Simulation summary

Within r²SCAN+rVV10, orthorhombic Be2CdSe3 (Cmc21) is found to have a magnetic moment of 0.00 μB/atom.
Within r²SCAN+rVV10, monoclinic CuTe2 (C2/m) is found to have a magnetic moment of 0.00 μB/atom.
AgFeF5 (C2/c) was studied in DFT (r2SCAN), where its magnetic moment equals 0.00 μB/atom.
Br3Cl (Amm2) was studied in rev-vdW-DF2, where its magnetic moment equals 0.00 μB/atom.
monoclinic SSeZr (P21/m) was studied in r²SCAN+rVV10, where its magnetic moment equals 0.00 μB/atom.
orthorhombic CdP2 (Pna21) was studied in DFT (r2SCAN), where its magnetic moment equals 0.00 μB/atom.
Within DFT (r2SCAN), CaRh5P3 (Cmcm) is found to have a magnetic moment of 0.00 μB/atom.
cubic Laves phase Al2La was studied in DFT (r2SCAN), where its magnetic moment equals 0.00 μB/atom.